D022 TiAl₃
functional: PET-OMat-S (machine-learned potential)
frequency of the lowest Γ-point optical mode (negative values denote imaginary frequencies): 202.8 cm-1

ordered AlP₀.₅Sb₀.₅ (R-3m)
functional: SevenNet-l3i5 (machine-learned potential)
frequency of the lowest Γ-point optical mode (negative values denote imaginary frequencies): 69.39 cm-1

Sn (I4/mmm)
functional: PBE
frequency of the lowest Γ-point optical mode (negative values denote imaginary frequencies): 37.81 cm-1

ordered Cd₀.₅Hg₀.₅Te (P3m1), uniaxial strain ε = -0.5% along [11-20]
functional: Stillinger-Weber (force field)
frequency of the lowest Γ-point optical mode (negative values denote imaginary frequencies): 45.26 cm-1